Simulation summary

compound; case; theory; total spin population on the Ga atoms [electrons]; total spin population on the N atoms [electrons]; total spin population on the Sr atoms [electrons]
gallium(III) nitride; strontium dopant on a gallium site, +1 charge state, spin-1, near-Cs symmetry; DD-PBE0 on HSE06 geometries; -0.03; 1.94; 0.09